* BiMg2ScO6 (bismuth magnesium scandium oxide) (R3, No. 146): DFT-r2SCAN (remark: signs depend on the cell's orientation) r33 -4.16 pm/V, r13 3.67 pm/V, r22 2.63 pm/V, r51 0.92 pm/V, r41 0.41 pm/V, r11 -0.15 pm/V
* Ba2MgP2 (barium magnesium phosphide) (Cmc21, No. 36): r2SCAN and r2SCAN+rVV10 (remark: signs depend on the cell's orientation) r33 -4.53 pm/V, r42 2.31 pm/V, r23 2.29 pm/V, r13 1.64 pm/V, r51 1.41 pm/V
* beta1-ThK2F6: DFT-r2SCAN (remark: signs depend on the cell's orientation) r11 1.00 pm/V
* Ta12MoO33 (tantalum molybdenum oxide) (C2, No. 5): DFT-r2SCAN (remark: signs depend on the cell's orientation) r32 -0.25 pm/V, r12 0.22 pm/V, r41 0.15 pm/V, r22 -0.15 pm/V, r63 0.15 pm/V, r43 -0.06 pm/V
* Ga2TeSe2 (Cc, No. 9): r2SCAN and r2SCAN+rVV10 (remark: signs depend on the cell's orientation) r33 4.77 pm/V, r13 -3.58 pm/V, r11 3.16 pm/V, r51 -1.76 pm/V, r42 -1.51 pm/V, r23 -1.29 pm/V
* SnZnAsP (Cc, No. 9): DFT-r2SCAN (remark: signs depend on the cell's orientation) r23 -3.16 pm/V, r13 3.05 pm/V, r42 -3.04 pm/V, r51 2.96 pm/V, r11 -0.72 pm/V, r33 -0.14 pm/V
* AsOF (P21, No. 4): r2SCAN and r2SCAN+rVV10 (remark: signs depend on the cell's orientation) r32 -0.24 pm/V, r61 -0.23 pm/V
* itsiite (CaBa2Si4B2O14): DFT-r2SCAN (remark: signs depend on the cell's orientation) r41 0.67 pm/V, r63 0.41 pm/V
* MgCdO2 (magnesium cadmium oxide) (Cm, No. 8): DFT-r2SCAN (remark: signs depend on the cell's orientation) r42 3.00 pm/V, r23 2.98 pm/V, r11 -2.59 pm/V, r31 1.79 pm/V, r53 1.66 pm/V, r21 0.88 pm/V
* NbCu3Te2Se2 (Cmm2, No. 35): r2SCAN and r2SCAN+rVV10 (remark: signs depend on the cell's orientation) r51 -1.77 pm/V, r13 -1.30 pm/V, r33 0.96 pm/V, r23 0.71 pm/V, r42 0.54 pm/V
* In4Sn3O12 (indium tin oxide) (P1, No. 1): DFT-r2SCAN (remark: signs depend on the cell's orientation) r33 -1.40 pm/V, r22 -0.77 pm/V, r32 0.64 pm/V, r43 0.59 pm/V, r23 -0.57 pm/V, r13 -0.57 pm/V
* CaBr2·6H2O (P321, No. 150): r2SCAN and r2SCAN+rVV10 (remark: signs depend on the cell's orientation) r41 0.79 pm/V, r11 -0.60 pm/V
* lithium tellurate (P4122, No. 91): DFT-r2SCAN (remark: signs depend on the cell's orientation) r41 -0.04 pm/V
* Mg2SrBa3Te2O12 (R3m, No. 160): DFT-r2SCAN (remark: signs depend on the cell's orientation) r22 0.40 pm/V, r33 -0.37 pm/V, r51 0.31 pm/V, r13 0.25 pm/V
* C5H11KO8S (P21, No. 4): r2SCAN and r2SCAN+rVV10 (remark: signs depend on the cell's orientation) r43 -0.04 pm/V, r52 -0.01 pm/V
* BaMo2TeO9 (P21): DFT-r2SCAN (remark: signs depend on the cell's orientation) r12 6.46 pm/V, r32 6.00 pm/V, r22 5.27 pm/V, r61 4.75 pm/V, r52 -2.74 pm/V, r43 1.92 pm/V